LiTlO$_{2}$ [R$\bar{3}$m], (10$\bar{1}$4) face
functional: r2SCAN+rVV10
ionization potential: 5.68 eV

TlSn$_{2}$F$_{5}$ [P2$_{1}$/m]
functional: r2SCAN
electron effective mass: 1.37 m_e

CsIr$_{2}$B$_{2}$ [I4/mmm], (0 0 1) face, alternative slab cut
functional: r2SCAN+rVV10
surface energy: 0.78 J/m2

antiperovskite Ba3SnO [Pm-3m]
functional: PBE
magnetic moment: 0.00 μB/atom

4H-SiC, doped with 10^20.2 cm⁻³ Ga, grown at 1425 °C with anion share 0.3
functional: our DFT code (r2SCAN)
acceptor level: 0.183 eV

tetragonal double perovskite barium yttrium tantalate
functional: r2SCAN
hole self-trapping energy: 0.50 eV
depth of the self-trapped hole's level: 1.80 eV

LiSr$_{2}$CuO$_{4}$ [I4/mmm]
functional: r2SCAN
density: 4.89 g/cm³
energy above competing phases: 2 meV/atom
cohesive energy: 4.71 eV/atom

chalcopyrite copper gallium selenide
functional: r2SCAN+rVV10
magnetic moment: 0.00 μB/atom

BaBe3O4 [P-62c]
functional: r2SCAN+rVV10
formation energy: -2.99 eV/atom

ThGeSi [I$\bar{4}$m2], (0 0 1) face
functional: r2SCAN+rVV10
surface energy: 0.96 J/m2

SnSe, doped with 10^17.5 cm⁻³ Na, grown at 300 °C with anion share 1
functional: our DFT code (r2SCAN)
log10 of the holes per cm³: 19.36
supersaturation: -0.367 eV

4H-SiC crystal grown in hydrogen (10^−1 bar, 1450 °C, anion share 1) with Al incorporated at 10^20.5 cm⁻³ and then heat-treated at 1200 °C
functional: VASP (PBEsol with hybrid band edges)
remark: hydrogen from H2 or its compound with the anion, whichever gives it the lower chemical potential; in holes, at the solubility limit
log10 of the doping limit per cm³: 16.74

Zr$_{2}$CuSb$_{3}$ [P$\bar{4}$m2]
functional: r2SCAN+rVV10
formation energy: -0.55 eV/atom

HfO2: polar orthorhombic HfO2 with 1 N, 1 Zr and 1 H added, and 1 Hf and 1 O removed, structure 8fb3ec
functional: our DFT code (PBEsol)
energy from the start: 0.61 eV

SrOsO$_{5}$ [P2$_{1}$2$_{1}$2$_{1}$]
functional: HSE06
calculated band gap: 2.91 eV

ReAlSi [I4mm]
functional: r2SCAN
density: 9.92 g/cm³
energy above competing phases: 14 meV/atom
cohesive energy: 5.78 eV/atom